Computed values

DFT (PBE) run on LiIrB (space group Fddd) finished: net magnetization = 0.0 μ_B/atom